Computed values

When Ga on Si's site next to Ga on Si's site in 4H-SiC in P63mc (4H polytype, charge 0, on the Si site with 4 C at 1.89 to 1.90 Å) is calculated with r²SCAN (remark: the ground state's spin is unsure), the Si Bader charge (one atom, 4.0 Å from the defect center) is 2.77 e, the Si Bader charge (mean of 2 atoms, 4.1 Å from defect centre) is 2.77 e and the Si Bader charge (one atom, 4.6 Å from the defect center) is 2.76 e.